1. one F atom on free-standing graphene with a six-atom hole (one ring) whose 6 rim atoms are replaced by O, at the transition state for passing through: r2SCAN+rVV10 (remark: an electronic state is unsure; within the noise) harmonic frequency of the adsorbate's 3rd highest mode (substrate held fixed) 55 cm^-1